BaWNF5 (#4)
functional: HSEsol
net spin moment: 0.00 μ_B/atom